Calculations on YMnInO5 (space group Pbam) with r²SCAN+U (remark: the magnetic order is undecided) yield a magnetic moment of 0.38 μB per atom.
Calculations on orthorhombic Br2I2RbTl (space group Pnna) with r2SCAN yield an electronic part of the relative permittivity at the r²SCAN level of 3.06.
With r2SCAN, we obtain for orthorhombic AlCu2O4Sc (space group Pbcn) a magnetic moment of 0.00 μB per atom.
With r²SCAN+rVV10, we obtain for tetragonal indium monosulfide (space group P41212) an E_f of -0.69 eV per atom. In the lab, InS (Pnnm) shows a formation enthalpy of -140.6 kJ/mol (298 K).